First-principles data

compound	system	method	distance from central Mg to ligand I [angstrom]	bond angle ∠(I–Mg–I) [degrees]
gaseous MgI2	name: magnesium diiodide	ωB97X-D3(BJ)	2.503	180